First-principles data

1. alpha-quartz SiO₂, pair made of the H interstitial and a C atom occupying a Si lattice site (Hᵢ–C_Si), charge +1, C1 symmetry, local vibrational mode: the highest of 6, mainly a stretch of O-H: PBEsol at r2SCAN's lattice harmonic frequency ω 3506 cm-1